HSE06 with spin–orbit coupling gives holes in marcasite-type CoSb2 a thermoelectric power at 600 K and a carrier density of 1e+18 cm⁻³ of 0 μV K⁻¹, a thermoelectric power at 600 K and a carrier density of 1e+19 cm⁻³ of 0 μV K⁻¹, a thermoelectric power at 600 K and a carrier density of 1e+20 cm⁻³ of 0 μV K⁻¹ and a thermoelectric power at 600 K and a carrier density of 1e+21 cm⁻³ of 1 μV K⁻¹.
r2SCAN with spin–orbit coupling predicts that holes in wurtz-stannite Cu2MgSiS4 has a thermoelectric power at 600 K and a carrier density of 1e+18 cm⁻³ of 685 μV K⁻¹, a thermoelectric power at 600 K and a carrier density of 1e+19 cm⁻³ of 487 μV K⁻¹, a thermoelectric power at 600 K and a carrier density of 1e+20 cm⁻³ of 296 μV K⁻¹ and a thermoelectric power at 600 K and a carrier density of 1e+21 cm⁻³ of 138 μV K⁻¹.